Cs3RbGd4Se8 (R-3m); DFT (r2SCAN); bulk modulus 37 GPa
WTaO4 (Cm, no. 8), atomically thin sheet, 1L; rVV10; work function 7.28 eV